| crystal | symmetry | system | method | remark | local spin population from Voronoi analysis [electrons] | p-orbital spin population in the atom's PAW sphere [electrons] | d-projected spin magnetization within the atom's PAW sphere [electrons] |
|---|---|---|---|---|---|---|---|
| diamond cubic silicon | Fd-3m, no. 227 | In_Si defect, charge 0, spin 1/2, about Cs symmetry, nucleus: Si with 4 Si at 2.33 to 2.36 Å, 2.33 Å from the atom with the most spin | HSE06 | the cell is far too small for this state | 0.016 | 0.005 | 0.002 |